First-principles data

Formula  Symmetry  Method  Remark  Energy of mixing from NbSeS and NbTeS in the R3m structure [meV/atom]
ordered NbTe<sub>0.75</sub>Se<sub>0.25</sub>S  Pm  HSE06+D3(BJ)  doubtful: it includes the strain energy of another functional's geometry  -6.890